Computed values

optB86b-vdW gives Ag3As (No. 25) (-2% biaxial strain parallel to (001)) a cell volume per atom of 17.5 Å3/atom. PBEsol+SOC gives AsNi2Sb (No. 187) (pressurized to 4 GPa) a theoretical band-gap energy of 0.00 eV.